DFT results

crystal & case & functional & remark & result \\
\hline
clean Cu2O(111) surface & C atom (in C2F3O2; bonded to 3 F and C) of reacted CF3COOH (split into C2F3O2 (on Cu) and H (on O)), coverage = 0.81/nm2 & r²SCAN ΔSCF on r²SCAN+rVV10 geometries & not checked against measurements; another termination may be more stable; the surface is metastable, as it has a lower form; includes a rearrangement of the slab; other products may be lower & initial-state C 1s CLS vs. C with 3 F and one C as nearest neighbors in CF3COOH vapor -0.65 eV \\
clean Ge(100)-p(2×2) surface with asymmetric dimers & C atom (bonded to O and Co; one of 2 alike) of intact adsorbed CoCp(CO)2, coverage = 0.78/nm2 & r²SCAN ΔSCF on r²SCAN+rVV10 geometries & not checked against measurements & initial-state part of the C 1s shift (relative to C bonded to O and Co in gaseous CoCp(CO)2) 1.72 eV \\
fully NH-covered TiN(111), with NH on the N sites that continue the bulk lattice & C atom (in C7H13N2Ti; bonded to 3 H and N; one of 2 alike) of the adsorbed product of the step N-Ti(C5H5)(NMe2)2* + NH3 → N-Ti(C5H5)(NH2)(NMe2)* + HNMe2 (earlier: TiCp(NMe2)3 binds at N-H and loses NMe2 as HNMe2), coverage = 1.08/nm2 & r²SCAN ΔSCF on r²SCAN+rVV10 geometries & not checked against measurements; an idealized termination; the product may have lower forms & initial-state part of the C 1s shift (relative to C bonded to 3 H and N in gaseous TiCp(NMe2)3, after adding the adsorbate-free surface's work function) -0.35 eV \\